Simulation summary

Co5Ga6 [Immm], (001) surface; r2SCAN meta-GGA; workfunction: 4.50 eV
hexagonal ScFe2Ge (10-13) [P6_3/mmc, hexagonal]; r2SCAN meta-GGA; workfunction: 3.84 eV
tetragonal AgCu2SbS4 (1 0 2) [I-42m, tetragonal]; r²SCAN+rVV10; workfunction: 5.61 eV
monoclinic IrMoO6 (0 0 1) [P2_1/c, monoclinic]; r2SCAN meta-GGA; workfunction: 7.09 eV
ZrMnBe2B2 [P-3m1], (01-11) surface; r2SCAN meta-GGA; workfunction: 3.95 eV
tetragonal Nb3Al (1 0 3) [P4/mmm, tetragonal]; r2SCAN meta-GGA; workfunction: 4.26 eV
orthorhombic InSn2Sb (0 1 1) [Pmmn, orthorhombic]; r²SCAN+rVV10; workfunction: 4.32 eV
Zr2AlN MAX phase (10-13); r2SCAN meta-GGA; workfunction: 3.79 eV
NbFe2AlC2 [P63/mmc], (10-10) surface, no spin; DFT (PBEsol); workfunction: 4.27 eV
trigonal MgZnBi (01-11) [P-3m1, trigonal]; r²SCAN+rVV10; workfunction: 3.32 eV
tetragonal Cr3Th4N8 (0 0 1) [I4/mmm, tetragonal]; DFT (PBEsol); workfunction: 2.53 eV
tetragonal FeCoAl2 (1 0 2) [P4/mmm, tetragonal]; r2SCAN meta-GGA; workfunction: 4.62 eV
Nb12Mn3Sn [Fm-3], (110) surface; r2SCAN meta-GGA; workfunction: 3.57 eV
orthorhombic CoTe2 (1 0 0) [Pbca, orthorhombic]; r²SCAN+rVV10; workfunction: 4.62 eV
trigonal MnCu4Ga (01-13) [P-3m1, trigonal]; r2SCAN meta-GGA; workfunction: 4.54 eV
LiFe2Mo3N6 [Cmcm], (012) surface; DFT (PBEsol); workfunction: 4.21 eV
orthorhombic Mn2RhIr (0 2 1) [Cmmm, orthorhombic]; r2SCAN meta-GGA; workfunction: 4.78 eV
cubic La2CuIn (3 2 1) [Fm-3m, cubic]; DFT (PBEsol); workfunction: 2.99 eV
Mo3Mn [P4/mmm], (101) surface; r2SCAN meta-GGA; workfunction: 3.87 eV
PaRu3B [Pm-3m], (310) surface; r2SCAN meta-GGA; workfunction: 4.12 eV
hexagonal MnGe (10-10) [P6_3/mmc, hexagonal]; r2SCAN meta-GGA; workfunction: 4.71 eV
rhombohedral CuAuGa2Al2 (01-12) [R-3m, rhombohedral]; r2SCAN meta-GGA; workfunction: 4.52 eV
rhombohedral Ca3Pm3TlSnN2 (11-20) [R-3m, rhombohedral]; r²SCAN+rVV10; workfunction: 2.31 eV
Ta5Re2Os8Al5 [I4/mmm], (102) surface; r2SCAN meta-GGA; workfunction: 4.60 eV
NiZnP2 [P-3m1], (10-12) surface, no spin; r2SCAN meta-GGA; workfunction: 5.07 eV
MgPt7 [Fm-3m], (110) surface; r2SCAN meta-GGA; workfunction: 5.03 eV
trigonal MnIr4Ge (0001) [P-3m1, trigonal]; r2SCAN meta-GGA; workfunction: 5.07 eV
tetragonal TaCo6Ni (1 1 1) [P4/mmm, tetragonal]; r2SCAN meta-GGA; workfunction: 4.60 eV
cubic Co6PdPt (1 1 0) [Fm-3m, cubic]; r2SCAN meta-GGA; workfunction: 4.59 eV
Nb4Mn6BeZn [P-3m1], (11-22) surface; r2SCAN meta-GGA; workfunction: 4.02 eV
tetragonal MnFe2IrB2 (1 1 0) [I4_1md, tetragonal]; r2SCAN meta-GGA; workfunction: 4.95 eV
tetragonal Ti4VTe4 (1 1 0) [I4/m, tetragonal]; r²SCAN+rVV10; workfunction: 3.80 eV